Computed values

| Formula | System | Method | Remark | Result |
|---|---|---|---|---|
| interstitial H in amorphous In-Si-Zn-O with an In:Si:Zn atomic ratio of 3:1:2 | 145-atom supercell, sample 6 | DD-PBE0 + transition-state theory with r²SCAN prefactors | a learned potential made the glass; the activation energy is too high, to judge by measurements on In-Ga-Zn oxides | log10 of the defect diffusion coefficient in cm²/s at 100 °C, with the Fermi level at the CBM and trapping at charge -1 -19.7; log10 of the defect diffusion coefficient in cm²/s at 200 °C, with the Fermi level at the CBM and trapping at charge -1 -15.7; log10 of the defect diffusion coefficient in cm²/s at 300 °C, with the Fermi level at the CBM and trapping at charge -1 -13.1; log10 of the defect diffusion coefficient in cm²/s at 400 °C, with the Fermi level at the CBM and trapping at charge -1 -11.2 |
| V_O in low-density a-InGaZnO₄ (5.53 g/cm³) | 168-atom supercell, sample 3 | r²SCAN + transition-state theory | a learned potential made the glass; not checked against measurements; corrected for the glass's own relaxation | log10 of the defect diffusion coefficient in cm²/s at 100 °C, with the Fermi level at the CBM and trapping at charge 0 -17.8; log10 of the defect diffusion coefficient in cm²/s at 200 °C, with the Fermi level at the CBM and trapping at charge 0 -14.4; log10 of the defect diffusion coefficient in cm²/s at 300 °C, with the Fermi level at the CBM and trapping at charge 0 -12.2; log10 of the defect diffusion coefficient in cm²/s at 400 °C, with the Fermi level at the CBM and trapping at charge 0 -10.7 |
| interstitial H in amorphous In-Ga-Zn oxide (In:Ga:Zn = 1:2:1) | mean over samples | r²SCAN + transition-state theory | a learned potential made the glass; the activation energy is too high, to judge by measurements | log10 of the defect diffusion coefficient in cm²/s at 100 °C, with the Fermi level at the CBM and trapping at charge -1 -18.0; log10 of the defect diffusion coefficient in cm²/s at 200 °C, with the Fermi level at the CBM and trapping at charge -1 -14.5; log10 of the defect diffusion coefficient in cm²/s at 300 °C, with the Fermi level at the CBM and trapping at charge -1 -12.2; log10 of the defect diffusion coefficient in cm²/s at 400 °C, with the Fermi level at the CBM and trapping at charge -1 -10.7 |
| H at an interstitial site in amorphous In-W oxide (In:W = 5:1 at. ratio) | 165-atom supercell, sample 2 | HSE06 + transition-state theory with r²SCAN prefactors | a learned potential made the glass; the activation energy is too high, to judge by measurements on In-Ga-Zn oxides | log10 D (cm²/s) at 100 °C, q = +1 -23.5; log10 D (cm²/s) at 200 °C, q = +1 -18.8; log10 D (cm²/s) at 300 °C, q = +1 -15.7; log10 D (cm²/s) at 400 °C, q = +1 -13.5 |
| interstitial H in amorphous In-Ga-Mg-O with an In:Ga:Mg atomic ratio of 1:1:1 | 154-atom supercell, sample 2 | HSE06 (relaxed in HSE06) + transition-state theory with r²SCAN prefactors | a learned potential made the glass; the activation energy is too high, to judge by measurements on In-Ga-Zn oxides | log10 of the defect diffusion coefficient in cm²/s at 100 °C, with the Fermi level at the CBM and trapping at charge -1 -15.0; log10 of the defect diffusion coefficient in cm²/s at 200 °C, with the Fermi level at the CBM and trapping at charge -1 -12.4; log10 of the defect diffusion coefficient in cm²/s at 300 °C, with the Fermi level at the CBM and trapping at charge -1 -10.8; log10 of the defect diffusion coefficient in cm²/s at 400 °C, with the Fermi level at the CBM and trapping at charge -1 -9.6 |
| O-vacancy defect in an a-In-Ga-O film composition of In:Ga = 1:5 (atomic) | 180-atom supercell, sample 7 | HSE06 (relaxed in HSE06) + transition-state theory with r²SCAN prefactors | a learned potential made the glass; not checked against measurements; the highest saddle's energy is only estimated | log10 D (cm²/s) at 100 °C, q = +2 -19.0; log10 D (cm²/s) at 200 °C, q = +2 -15.6 |
| interstitial H in amorphous In-Hf-Zn oxide (In:Hf:Zn = 3:1:2) | 145-atom sample no. 3 | HSE06 + transition-state theory with r²SCAN prefactors | a learned potential made the glass; the activation energy is too high, to judge by measurements on In-Ga-Zn oxides | log10 D (cm²/s) at 100 °C, q = +1 -18.5; log10 D (cm²/s) at 200 °C, q = +1 -14.9; log10 D (cm²/s) at 300 °C, q = +1 -12.6; log10 D (cm²/s) at 400 °C, q = +1 -11.0 |
| interstitial H in amorphous In-Sn-Zn-O with an In:Sn:Zn atomic ratio of 4:1:1 | 150-atom supercell, sample 6 | r²SCAN + transition-state theory | a learned potential made the glass; the activation energy is too high, to judge by measurements on In-Ga-Zn oxides | log10 D (cm²/s) at 100 °C, q = +1 -19.9; log10 D (cm²/s) at 200 °C, q = +1 -15.9; log10 D (cm²/s) at 300 °C, q = +1 -13.3; log10 D (cm²/s) at 400 °C, q = +1 -11.5 |
| interstitial H in amorphous In-Mg oxide (In:Mg = 5:1) | 145-atom sample no. 5 | DD-PBE0 + transition-state theory with r²SCAN prefactors | a learned potential made the glass; the activation energy is too high, to judge by measurements on In-Ga-Zn oxides | log10 D (cm²/s) at 100 °C, q = +1 -14.8; log10 D (cm²/s) at 200 °C, q = +1 -12.2; log10 D (cm²/s) at 300 °C, q = +1 -10.5; log10 D (cm²/s) at 400 °C, q = +1 -9.4 |
| V_O in a-In₂O₃ | 180-atom supercell, sample 3 | HSE06 (relaxed in HSE06) + transition-state theory with r²SCAN prefactors | a learned potential made the glass; not checked against measurements | log10 D (cm²/s) at 100 °C, q = +2 -17.2 |
| oxygen vacancy in amorphous In–Ga–Zn–O (In:Ga:Zn = 1:1:4) | 156-atom supercell, sample 4 | HSE06 + transition-state theory with r²SCAN prefactors | a learned potential made the glass; not checked against measurements; corrected for the glass's own relaxation | log10 D (cm²/s) at 100 °C, q = +2 -20.3; log10 D (cm²/s) at 200 °C, q = +2 -16.3 |
| interstitial H in amorphous In-Ga-Zn-O with an In:Ga:Zn atomic ratio of 10:1:1 | mean over samples | HSE06 + transition-state theory with r²SCAN prefactors | a learned potential made the glass; the activation energy is too high, to judge by measurements | log10 of the defect diffusion coefficient in cm²/s at 100 °C, with the Fermi level at the CBM and trapping at charge -1 -19.4; log10 of the defect diffusion coefficient in cm²/s at 200 °C, with the Fermi level at the CBM and trapping at charge -1 -15.6; log10 of the defect diffusion coefficient in cm²/s at 300 °C, with the Fermi level at the CBM and trapping at charge -1 -13.1; log10 of the defect diffusion coefficient in cm²/s at 400 °C, with the Fermi level at the CBM and trapping at charge -1 -11.3 |
| H at an interstitial site in amorphous In-Si oxide (In:Si = 14:1 at. ratio) | 152-atom supercell, sample 3 | HISS + transition-state theory with r²SCAN prefactors | a learned potential made the glass; the activation energy is too high, to judge by measurements on In-Ga-Zn oxides | log10 D (cm²/s) at 100 °C, q = +1 -18.6; log10 D (cm²/s) at 200 °C, q = +1 -15.0; log10 D (cm²/s) at 300 °C, q = +1 -12.6; log10 D (cm²/s) at 400 °C, q = +1 -10.9 |
| interstitial H in amorphous In-Sn oxide (In:Sn = 5:1) | 155-atom sample no. 6 | HSE06 (relaxed in HSE06) + transition-state theory with r²SCAN prefactors | a learned potential made the glass; the activation energy is too high, to judge by measurements on In-Ga-Zn oxides | log10 D (cm²/s) at 100 °C, q = +1 -16.9; log10 D (cm²/s) at 200 °C, q = +1 -13.6; log10 D (cm²/s) at 300 °C, q = +1 -11.4; log10 D (cm²/s) at 400 °C, q = +1 -9.9 |
| interstitial H in amorphous In-Ga-Zn-O with an In:Ga:Zn atomic ratio of 5:1:3 | 168-atom supercell, sample 2 | HISS + transition-state theory with r²SCAN prefactors | a learned potential made the glass; the activation energy is too high, to judge by measurements | log10 D (cm²/s) at 100 °C, q = +1 -21.7; log10 D (cm²/s) at 200 °C, q = +1 -17.4 |
| H at an interstitial site in amorphous Ga-Zn oxide (Ga:Zn = 2:1 at. ratio) | 168-atom supercell, sample 8 | r²SCAN + transition-state theory | a learned potential made the glass; the activation energy is too high, to judge by measurements | log10 D (cm²/s) at 100 °C, q = +1 -17.4; log10 D (cm²/s) at 200 °C, q = +1 -14.0; log10 D (cm²/s) at 300 °C, q = +1 -11.8; log10 D (cm²/s) at 400 °C, q = +1 -10.3 |
| H at an interstitial site in amorphous In-W oxide (In:W = 14:1 at. ratio) | 156-atom supercell, sample 6 | r²SCAN + transition-state theory | a learned potential made the glass; the activation energy is too high, to judge by measurements on In-Ga-Zn oxides | log10 D (cm²/s) at 100 °C, q = +1 -21.0; log10 D (cm²/s) at 200 °C, q = +1 -17.0; log10 D (cm²/s) at 300 °C, q = +1 -14.4; log10 D (cm²/s) at 400 °C, q = +1 -12.5 |
| interstitial H in amorphous In-W-Zn-O with an In:W:Zn atomic ratio of 3:1:2 | 155-atom supercell, sample 1 | r²SCAN + transition-state theory | a learned potential made the glass; the activation energy is too high, to judge by measurements on In-Ga-Zn oxides | log10 of the defect diffusion coefficient in cm²/s at 100 °C, with the Fermi level at the CBM and trapping at charge -1 -15.8; log10 of the defect diffusion coefficient in cm²/s at 200 °C, with the Fermi level at the CBM and trapping at charge -1 -12.9; log10 of the defect diffusion coefficient in cm²/s at 300 °C, with the Fermi level at the CBM and trapping at charge -1 -11.0; log10 of the defect diffusion coefficient in cm²/s at 400 °C, with the Fermi level at the CBM and trapping at charge -1 -9.7 |
| interstitial H in amorphous In-Ga-Zn oxide (In:Ga:Zn = 2:1:1) | mean over samples | r²SCAN + transition-state theory | a learned potential made the glass; the activation energy is too high, to judge by measurements | log10 D (cm²/s) at 100 °C, q = +1 -17.8 |
| interstitial H in amorphous In-Ga-Zn-O with an In:Ga:Zn atomic ratio of 3:1:1 | 168-atom supercell, sample 7 | HISS + transition-state theory with r²SCAN prefactors | a learned potential made the glass; the activation energy is too high, to judge by measurements | log10 D (cm²/s) at 100 °C, q = +1 -17.3; log10 D (cm²/s) at 200 °C, q = +1 -13.9; log10 D (cm²/s) at 300 °C, q = +1 -11.7; log10 D (cm²/s) at 400 °C, q = +1 -10.1 |
| O-vacancy defect in an a-In-Ga-O film composition of In:Ga = 1:1 (atomic) | mean over samples | HISS + transition-state theory with r²SCAN prefactors | a learned potential made the glass; not checked against measurements | log10 D (cm²/s) at 100 °C, q = +2 -23.5 |
| interstitial H in amorphous In-Ga-Sn-O with an In:Ga:Sn atomic ratio of 4:1:1 | mean over samples | r²SCAN + transition-state theory | a learned potential made the glass; the activation energy is too high, to judge by measurements on In-Ga-Zn oxides | log10 of the defect diffusion coefficient in cm²/s at 100 °C, with the Fermi level at the CBM and trapping at charge -1 -19.0; log10 of the defect diffusion coefficient in cm²/s at 200 °C, with the Fermi level at the CBM and trapping at charge -1 -15.4; log10 of the defect diffusion coefficient in cm²/s at 300 °C, with the Fermi level at the CBM and trapping at charge -1 -13.0; log10 of the defect diffusion coefficient in cm²/s at 400 °C, with the Fermi level at the CBM and trapping at charge -1 -11.3 |